With PBE hop and exchange barriers with kinetic Monte Carlo, we obtain for Pd on Rh(100), at 650 K and 30 ML/s a proportion of atoms entering the seed by place exchange of 0.1 %. With PBE hop and exchange barriers with kinetic Monte Carlo, we obtain for Al on Al(100), at 320 K and 2 ML/s a proportion of atoms entering the seed by place exchange of 0.0 %.